Calculated properties

formula & method & remark & result \\
\hline
film of TaAs(101) on Nb$_{2}$GaC(10$\bar{1}$0) & r²SCAN+rVV10 & - & W$_{sep}$ 2.13 J/m²; minimum distance across the interface d$_{min}$ 2.36 Å; work function difference (TaAs minus Nb$_{2}$GaC) 0.55 eV \\
film of WP$_{2}$(010) on ZrS(001) & r²SCAN+rVV10 & - & W$_{sep}$ 0.98 J/m²; minimum distance across the interface d$_{min}$ 2.55 Å; work function difference (WP$_{2}$ minus ZrS) 1.71 eV \\
RuB$_{2}$(110) on a Cu$_{3}$TaSe$_{4}$(110) substrate & r²SCAN+rVV10 with HSE06 band edges & this method failed a lab check: a barrier's change between two metals on one substrate & barrier height Φ$_{Bn}$ 1.04 eV; barrier height Φ$_{Bp}$ 1.35 eV \\
Pm-3m TbHg(100) on Pnna GeAsSe(001) & r²SCAN+rVV10 with HSE06 band edges & this method failed a lab check: a barrier's change between two metals on one substrate; 4f levels left out & barrier height Φ$_{Bn}$ 1.42 eV; barrier height Φ$_{Bp}$ 0.85 eV \\
PtCoO$_{2}$ on an α-Ga$_{2}$O$_{3}$(0001) substrate & r²SCAN with HSE06 band edges & this method failed its lab check & barrier height Φ$_{Bn}$ 3.11 eV; barrier height Φ$_{Bp}$ 1.52 eV \\
GaAs0.1875Sb0.8125/Al0.875Ga0.125Sb on AlAs0.125Sb0.875(001) & HSE06 with spin–orbit coupling & - & barrier height for electrons going from GaAs$_{0.1875}$Sb$_{0.8125}$ to Al$_{0.875}$Ga$_{0.125}$Sb 0.653 eV; barrier height for holes going from GaAs$_{0.1875}$Sb$_{0.8125}$ to Al$_{0.875}$Ga$_{0.125}$Sb 0.343 eV; calculated E$_{g}$(GaAs$_{0.1875}$Sb$_{0.8125}$) 0.387 eV; calculated E$_{g}$(Al$_{0.875}$Ga$_{0.125}$Sb) 1.383 eV \\
amorphous SiO2/largely crystalline HfO2 with an oxide layer of 50% Lu and 50% Mg & r2SCAN & a learned potential made the glass & gate threshold voltage shift -0.289 V; thickness increase 1.991 Å; energy difference ΔE per cation relative to the parent oxide crystal 0.167 eV \\
Fm-3m Rh(111) on P-62m CaAgP(10-10) & r²SCAN+rVV10 with HSE06 band edges & this method failed a lab check: a barrier's change between two metals on one substrate & barrier height Φ$_{Bn}$ -0.08 eV; barrier height Φ$_{Bp}$ 0.22 eV \\
Al$_{0.875}$In$_{0.125}$N/GaN, pseudomorphic on GaN(10$\bar{1}$0) & HSE06 with spin–orbit coupling & this method failed a lab check: barrier for holes & barrier height for holes going from Al0.875In0.125N to GaN -0.403 eV \\
R-3m PdCoO2(0001) on Cmce FeSi2(201) & r²SCAN+rVV10 with HSE06 band edges & this method failed a lab check: a barrier's change between two metals on one substrate & barrier height Φ$_{Bn}$ 1.18 eV; barrier height Φ$_{Bp}$ 0.45 eV \\
YbHg(100) on a SrMoO$_{4}$(001) substrate & r²SCAN+rVV10 with HSE06 band edges & this method failed a lab check: a barrier's change between two metals on one substrate & barrier height Φ$_{Bn}$ 0.43 eV; barrier height Φ$_{Bp}$ 4.76 eV \\
GaN channel with an a-Ga$_{0.6}$Hf$_{0.4}$O$_{1.7}$ dielectric & r²SCAN with hybrid band edges & a learned potential made the glass; this method failed a lab check: barrier for electrons & electron injection barrier 1.051 eV \\